Formula	Space group	System	Theory	Remark	Largest on-site spin moment [μ_B]
CrSCl (chromium sulfide chloride)	Pmmn, orthorhombic	isolated sheet, 2 layers	rVV10	-	2.815
MnSnIn<sub>4</sub>S<sub>8</sub>	R3m, rhombohedral	-	HSE12	not the ground state	4.053